Computed values

1. rhombohedral B6Ta2W (space group R-3m, no. 166): hybrid DFT (HSE06) (remark: doubtful: it includes the strain energy of another functional's geometry) mixing energy relative to TaB2 and WB2 in the P6/mmm structure 2.789 meV per atom